According to PW91, a (10-10) slab of TaMoN2 (approximately 7 Å thick, with P on the outermost N sites) has a work function of 5.01 eV.

According to MACE-MPA-0 (machine-learned potential), W2Mo [P-3m1] has a volume of 15.9 Å³/atom.

According to SCAN, a neutral Al vacancy in Heusler TiAlRu2 [Fm-3m] (32-atom cell, from the pure elements) (remark: doubtful: it includes the strain energy of another functional's geometry) has a formation energy of 5.55 eV.

At the MACE-MPA-0 (machine-learned potential) level, Li4Ta3NbO12 [R3] shows a bulk modulus of 113 GPa.